First-principles data

Crystal, Symmetry, Theory, Mean lattice thermal conductivity at 300 K [W/(m K)], Lattice thermal conductivity across the c axis at 300 K [W/(m K)], Lattice thermal conductivity along the c axis at 300 K [W/(m K)], Mean lattice thermal conductivity at 300 K with a single isotope of each element [W/(m K)]
ordered Cd0.75Hg0.25S, "R3m, no. 160", PET-MAD-S 1.6 (machine-learned potential), 1.709, 2.147, 0.833, 1.741